compound  system  functional  remark  result
h-boron nitride  Al_i  DD-RSH-CAM  this charge state isn't settled  minimum Al–N interatomic distance in charge state -2 1.85 Å
beta-silicon nitride  Al_i  DD-RSH-CAM  -  minimum Al–N interatomic distance in charge state +3 2.25 Å; minimum Al–N interatomic distance in charge state +2 2.12 Å; minimum Al–N interatomic distance in charge state +1 1.74 Å; minimum Al–N interatomic distance in charge state -3 1.84 Å; minimum Al–N interatomic distance in charge state -4 1.84 Å; minimum Al–N interatomic distance in charge state -5 1.89 Å